DFT results

At the MACE-MPA-0 (machine-learned potential) level, a substitutional Zn impurity at the Al site (Zn(Al)) (6-fold site) in Ti6Al7 [R-3m] (1 out of 28) shows a substitution energy of 0.15 eV. At the HSE06 level, a substitutional Fe impurity at the Ta site (Fe(Ta)) in Ca2Ta2O7 [Fd-3m] (1 out of 8) (remark: doubtful: it includes the strain energy of another functional's geometry) shows a substitution energy of 8.49 eV.